Calculated properties

* symmetric Σ7 (321)[$\bar{1}$11] tilt grain boundary in RuAl (CsCl structure) decorated with Mn on Al sites, number of solute atoms per unit GB area = 3.0 nm⁻²: r²SCAN + Landauer transport (remark: this method missed its lab check on pure metals' clean boundaries; the solute hardly binds there; the solute's site lies off the boundary plane; what a magnetic solute adds depends strongly on the functional; may not be converged) RA_↑ 3.00 fΩ m², specific resistance for spin-down electrons 3.24 fΩ m²
* the transition state in the aqueous cleavage of the Ti-O bond of Ti(OH)3-OTi(OH)3 (a cluster model of TiO2) by acid hydrolysis with H3O⁺, 1 further explicit water, etchant at 1 mol/L, hydrolysis; at this point: Ti-O breaks: B3LYP-D4/C-PCM distance between the central Ti and the leaving O 2.884 Å, unsigned wavenumber of the imaginary mode 89 cm^-1
* Si-Si bond oxidation of SiF$_{3}$-SiF$_{3}$ (silicon cluster model) by HO$_{2}$⁻ in aqueous solution, 1 M etchant, +3 explicit H2O, multi-step oxidation: LC-ωPBE-D3(BJ)/SMD//B3LYP-D4 (remark: this method missed its lab check) free energy of the pre-reaction complex with respect to the isolated reactants at 25 °C 19.9 kJ mol⁻¹, ΔG‡(TS1) vs. separated reactants (Si–O formation, 25 °C) 23.5 kJ mol⁻¹, ΔG for forming the first intermediate, an adduct, from the separate reactants at 25 °C -101.8 kJ mol⁻¹, Gibbs energy at 25 °C of the second transition state, where the silicon–oxygen bond forms, referenced to infinitely separated reactants -86.6 kJ mol⁻¹, ΔG(IM2) relative to isolated reactants (adduct, T = 25 °C) -98.3 kJ mol⁻¹, Gibbs energy of the third transition state relative to the separated reactants (Si-O forms, Si-Si breaks, O-O breaks and 3 H transfers, 25 °C) -51.6 kJ/mol
* H-covered Si(001)-2×1, neutral Al atom on Si's site, 2.36 nm² cell: HSE06-D3(BJ)//r²SCAN+rVV10 (remark: its k-points omit Γ, so the gap may be too wide) theoretical gap of the thin slab with its surface states (with Al in the top atomic layer, without that site's H) 1.74 eV, highest occupied level of the slab (with Al in the top atomic layer, without that site's H, relative to vacuum) -5.15 eV, lowest unoccupied level of the slab (with Al in the top atomic layer, without that site's H, relative to vacuum) -3.41 eV
* tetragonal perovskite lead titanate, Se substituting for O, 1b site, CN = 1 (Ti), d$_{avg}$ = 1.76 Å: G0W0@r²SCAN + r²SCAN relaxation energies (remark: an unsure finite-size correction; the host's gap is unsure; a doubtful quasiparticle; not converged with the cell's size; not checked against measurements) charge-state transition level (+6/+1) referenced to the VBM 0.60 eV
* short-circuited TiN(111)/Pca2_1-Hf$_{0.5}$Zr$_{0.5}$O$_{2}$(001)/TiN(111) heterostructure with each electrode terminated by its Ti plane, 8 cation planes thick, ordered alloy, rock-salt TiN strained to fit the film, single domain, polarization counted from cubic fluorite, with Ge in place of all the outermost cations at its top interface: spin-polarized r²SCAN+rVV10 on geometries relaxed without spin (remark: not checked against measurements; an interface reacted) up-polarity energy with respect to down polarity -0.99 J/m^2
* reaction HCl* + O* → OH* + Cl* on Al/Cu-terminated η2-CuAl(001) (axes b < c < a): rev-vdW-DF2 (remark: not checked against measurements) Δ$_{r}$E for separately adsorbed species -1.60 eV
* indium zinc oxide (amorphous, 2 In per 1 Zn), O atom (bonded to 3 In and 1 Zn at 1.98 to 2.11 Å), defect-free, melt-quenched sample 7: LAK on r²SCAN geometries (remark: such values missed their lab check; a learned potential made the glass) ¹⁷O quadrupolar coupling constant C_Q 1.64 MHz